Computed values

1. MoO2Br2* + Si* → MoO2Br* + SiBr* at the Si-terminated (110) facet of Mo3Si with 17.7 Si per nm² already preadsorbed, 1.35 nm² surface supercell: r2SCAN+rVV10//rev-vdW-DF2 (remark: this method puts whole depositions too far uphill; the surface itself rearranges; an adsorbed state may be short-lived; the search may have missed a lower arrangement of the layer) reaction energy E_rxn, non-interacting separate adsorbates -0.81 eV
2. amorphous InGaO_x (In/Ga = 3/1), O atom (neighbours Ga at 2.02 Å (which has 5 O), In at 2.19 Å (5 O), In at 2.30 Å (6 O), In at 2.37 Å (6 O)), defect-free, melt-quenched sample 6, broadened by 1 eV, energy scale aligned to the experimental peak of ZnO: r2SCAN with half a core hole (remark: not checked against measurements; a learned potential made the glass) O K-edge XANES peak height (absolute cross section, peak 1 of 4) 1.26 Mb, cross section at the 2nd of 4 maxima in the O K-edge NEXAFS 0.87 Mb, σ_peak (O K-edge XAS, peak 3 of 4) 0.62 Mb, O K-edge absorption cross section at the 4th of 4 peaks 0.53 Mb
3. rutile (titania), ruthenium incorporated on the titanium sublattice, charge +3, spin 1/2, about Cs symmetry, nucleus: O with 3 Ti at 1.93 to 2.03 Å, 3.56 Å from the atom with the most spin, mean of 2 alike: r2SCAN on HSE06 geometries ¹⁷O quadrupole coupling constant -1.27 MHz, site spin magnetisation (Voronoi-cell integration) 0.010 electrons
4. perovskite BaZrO3 with 1 Ba vacancy and 1 O vacancy in 8 formula units, lowest arrangement found, stress-free, space group Amm2: r2SCAN+rVV10 (remark: not checked against measurements) average bond length at the Ba sites 2.910 angstrom, length of the shortest bond to any barium atom 2.762 angstrom, CN_eff(Ba) 10.9, maximum displacement d_max of Ba from its ideal site 0.17 angstrom, average bond length at the Zr sites 2.088 angstrom, length of the shortest bond to any zirconium atom 1.953 angstrom
5. amorphous InGaO_x (In/Ga = 1/2), In atom (bonded to 7 O at 2.14 to 2.43 Å), defect-free, melt-quenched sample 3: LAK on r2SCAN geometries (remark: such values missed their lab check, which had only other elements; a learned potential made the glass; the sign means little, as η is near 1) ¹¹⁵In quadrupolar coupling constant C_Q 107 MHz
6. the aqueous cleavage of the Si-O bond of Si(OH)F2-OSiH3 (a cluster model of SiO2) by H3PO4, 1 further explicit water, etchant at 1 mol/L, associative path: ωB97M-V/C-PCM//B3LYP-D4 (remark: this method missed its lab check) activation free energy at 25 °C (largest rise from the reactants or any earlier minimum) 59.9 kJ mol⁻¹, log10 of the reaction rate per bond in 1/s from the Eyring equation at 25 °C with 1 M etchant 2.3
7. TiN/o-Hf0.5Zr0.5O2/TiN stack in short circuit ((001)-oriented Pca2_1 film, Ti-terminated (111) electrodes), abrupt-interface monodomain model, ordered alloy 8 cation planes thick, TiN (rock salt) epitaxially strained to the film, P vs. cubic fluorite, added H coverage of 1/2 per outermost cation at the upper interface, P toward the lower interface: LDA on r2SCAN+rVV10 geometries (remark: not checked against measurements; the film became distorted at an interface; the reference film became distorted at an interface) change in electron barrier height at the top interface relative to the stoichiometric interface 0.08 eV
8. β-Ga2O3 (C2/m), Br on O's site, on the O site with 3 Ga neighbours at a mean 1.91 Å, net spin 0 μB at charge +3 and 1 μB at charge +2: DD-r2SCAN (remark: one charge is never the lowest (negative U); one vibration describes it poorly; the host also self-traps holes; from an extrapolated curve; such barriers missed their lab check, and real ones can be far lower) Marcus barrier for hole capture in charge state +2 0.29 eV
9. hydroxylated α-cristobalite SiO2(101) (single silanols, 4.9 OH/nm²), reaction Zn-O-H* + GaMe3 → Zn-O-GaMe2* + CH4 (next cycle's ligand exchange; following O-H* + ZnMe2 → O-ZnMe* + CH4 and then O-ZnMe* + H2O → O-Zn(OH)* + CH4; the grafted Zn is bonded to one O and one OH of the surface), 1.63 nm² surface cell: HSE06-D3(BJ)//r2SCAN+rVV10 with a ωB97M-V cluster correction (remark: not checked against measurements) E(pre-reaction complex) − E(surface) − E(gas-phase reactant) -1.14 eV, overall reaction energy ΔE (isolated reactants → isolated products) -1.24 eV, energy of the adsorbed products relative to the separated reactants, prior to desorption -1.33 eV, gaseous product desorption energy 0.10 eV
10. zircon-type ZrSiO4, complex formed by a silicon-site vacancy and an oxygen-site vacancy, charge -1, spin 1/2, about C1 symmetry, nucleus: Zr with 8 O at 1.92 to 2.38 Å, 4.51 Å from the atom with the most spin: r2SCAN on HSE06 geometries (remark: this charge is never the stable one; the isotropic part lacks core polarization; in a test radical the isotropic part was over 25% off the all-electron value) anisotropic component (A∥ − A_iso)/2 of the ⁹¹Zr hyperfine tensor -1.01 MHz
11. Mg diffusion along the Al(111)/Ti-terminated TiN(111) coincidence interface, near-coincidence 13:12 cell, rotated through 16.1°, TiN layer under -1.7% and -1.7% in-plane strain: r²SCAN (remark: this method missed its lab check; an idealized interface) migration barrier of the Mg_Al–V_Al complex in the [-101] direction 0.75 eV, migration barrier of the Mg_Al–V_Al complex in the [1-21] direction 0.75 eV
12. amorphous In-Ga-Zn oxide (In:Ga:Zn = 4:1:1), H atom (of a hydroxyl; nearest O at 0.976 and 1.97 Å; its O has In at 2.09 Å (which has 6 O), In at 2.19 Å (5 O)) at interstitial H (charge +1; as a hydroxyl; nearest metals Zn at 2.5 Å, In at 2.6 Å, In at 2.6 Å, In at 3.3 Å and Zn at 3.4 Å): LAK on r2SCAN geometries (remark: such values missed their lab check, which had only other elements; a learned potential made the glass) NQCC C_Q for ²H 0.260 MHz, quadrupolar asymmetry parameter ηQ 0.07